Calculated properties

When Hf2Cu3Ga (Fmmm) is calculated with PBEsol, the mean density of states in a window of roughly ±0.4 eV centred on EF is 0.657 states/eV per atom.
When the neutral silicon vacancy (VSi) (site 3 of 4) in Sn4Si4CGe7 (Pm) (32-atom supercell) is calculated with LDA, the mean density of states in a window of roughly ±0.4 eV centred on EF is 0.216 states/eV per atom.
When Ni2CuAg5Al2 (Pm) is calculated with r2SCAN, the mean density of states in a window of roughly ±0.4 eV centred on EF is 0.564 states/eV per atom, the spin polarisation in the vicinity of the Fermi level is -36.01 %, the largest on-site spin moment is 0.506 Bohr magnetons and the energy relative to the composition-weighted average of NiCu3Al and NiAg3Al in their R3m forms is 21.61 meV/atom.
When a cadmium atom occupying an indium lattice site (CdIn) in Pt2InS3 (P-3m1) (16.7% Cd doping) is calculated with PBEsol, the mean density of states in a window of roughly ±0.4 eV centred on EF is 0.283 states/eV per atom.
We ran r²SCAN+rVV10 on a germanium atom occupying an arsenic lattice site (GeAs) in Zr6FeAs2 (P31m) (1 in every 6 substituted) and found that its mean density of states in a window of roughly ±0.4 eV centred on EF is 0.884 states/eV per atom.
When a neutral oxygen interstitial (O_i) in Ba6Ga5N (R-3c) (24-atom supercell) is calculated with r2SCAN (remark: doubtful: the average over energy may be far from the value at the Fermi level itself, and can even change the other way), the mean density of states in a window of roughly ±0.4 eV centred on EF is 0.343 states/eV per atom.
We ran HSE06 on Pt substituting for Fe (next to 4 Al and 4 Fe) in Fe3Al (Fm-3m) (16.7% Pt) and found that its mean density of states in a window of roughly ±0.4 eV centred on EF is 0.355 states/eV per atom, its spin polarisation in the vicinity of the Fermi level is -30.63 %, its total spin moment per cell is 14.18 Bohr magnetons and its largest on-site spin moment is 3.108 Bohr magnetons.
We ran SG4 on CaHfPd6 (P4/mmm) and found that its mean density of states in a window of roughly ±0.4 eV centred on EF is 0.635 states/eV per atom.